Simulation summary

## GaSn3 (Fm-3m)
PBEsol results
remark: doubtful
electronic density of states near the Fermi level (within about 0.2 eV): 0.571 states/eV per atom
average Fermi velocity: 11.20 10⁵ m/s